DFT results

Within r2SCAN+rVV10, NH2 adsorbed on aminated monoclinic HfO2(001), with 3.8 bridging NH2 and 3.8 bridging OH per nm² (molecular adsorption, coverage 0.95 nm⁻²) (remark: the surface is metastable, as it has a lower form) is found to have a total Bader charge summed over the adsorbate atoms, net of nuclear charge of -0.18 e, an adsorption-induced change in vacuum level, ΔE_vac of -0.46 eV and a magnitude of the net Hirshfeld spin moment on the adsorbate of 0.66 μ_B.
A Cu interstitial (Cu_i) in tetragonal rutile SnO2 was studied in HSE06 (remark: a lower state may be missing; less sure for a partly filled d or f shell; the host's gap may be too narrow; this method missed its lab check), where its double donor level (+2/+1) above Ev equals 2.30 eV and its double donor level (+2/+1) below Ec equals 0.56 eV.